r²SCAN+rVV10 gives an inhibitor layer of 1,2,4-triazole (bound by triazole + NH2* → C2H2N3* + NH3) on amorphous Si3N4 film surface with NH2 and NH site densities of 4.3 and 4.3 nm⁻², respectively (1.16 nm² cell, 0.9 molecules per nm²) (remark: one patch of a glass that a learned potential made; the slab has a lower form; this layer may not form) a mean N–Si bond distance between adsorbate and surface of 1.82 Å, a mean qB of the largest adsorbed fragment of each molecule of -0.85 e and a shift in the slab cell's dipole moment on inhibitor coverage, relative to the uninhibited surface (positive end towards vacuum counted as positive) of -0.36 e Å.
r²SCAN+rVV10 predicts that a full inhibitor layer of aniline (bound by aniline → C6H6N* + H*, opening a bond of the surface) on Si(100)-(2×1) surface with one NH2 and one H per dimer and all NH2 groups aligned on one side of the row (1.18 nm² cell, 2.5 molecules per nm²) (remark: this layer may not form) has a mean N–Si bond distance between adsorbate and surface of 1.74 Å and a shift in the slab cell's dipole moment on inhibitor coverage, relative to the uninhibited surface (positive end towards vacuum counted as positive) of -0.10 e Å.
r²SCAN+rVV10 gives a full inhibitor layer of aniline (bound by aniline → C6H6N* + H*, opening a bond of the surface) on Si0.5Ge0.5(100)-(2×1), with one H on each dimer atom (1.22 nm² cell, 3.3 molecules per nm²) (remark: this layer may not form) a mean N–Si bond distance between adsorbate and surface of 1.75 Å, a mean qB of the largest adsorbed fragment of each molecule of -0.79 e and a shift in the slab cell's dipole moment on inhibitor coverage, relative to the uninhibited surface (positive end towards vacuum counted as positive) of 0.11 e Å.